Computed values

compound & symmetry & case & functional & remark & result \\
\hline
amorphous ZnSnO3 network & - & reaction Sn-O + HF → Sn-F + H-O of one molecule with one Sn-O bond, at one 2 Å bond picked for a low transition state, with the attacked Sn bonded to 5 O, and the leaving O to 2 Sn and 1 Zn at angles of 126° and 132° to the bond, before the molecule comes & r2SCAN+rVV10 & a learned potential made the glass & Bader charge of the attacked Sn 2.49 e; Bader charge of the leaving O -1.28 e \\
Nb2N & P-31m & Rh on Nb's site & r2SCAN meta-GGA & - & Bader charge of Rh -0.46 e; magnetic moment of Rh 0 μB; relaxation volume -1.7 Å³; shortest Rh-N distance 2.08 Å \\
aqueous [MoO(C2H4NO2)(OH)2(H2O)] & - & distorted octahedral, doublet, ligand bound by 1 amine N and 1 carboxyl O; ligand, in any protonation state: glycinate & ωB97M-V/SMD//B3LYP-D4 with no outer waters & - & Wiberg bond order from Mo to the ligand's carboxyl O 0.44; Wiberg bond order from Mo to the ligand's amine N 0.24; Wiberg bond order from Mo to oxo 1.83; lowest Wiberg bond order from Mo to hydroxide 0.76; highest Wiberg bond order from Mo to hydroxide 0.79; Wiberg bond order from Mo to water 0.27 \\
elemental silicon (Si) & - & In_Si–Sn_Si center, net magnetization 1 μB (q = 0), 0 μB (q = -1) & DD-r2SCAN & the pair isn't bound at some charges & transition level above valence band (0/-1) 0.37 eV; transition level below conduction band (0/-1) 0.77 eV \\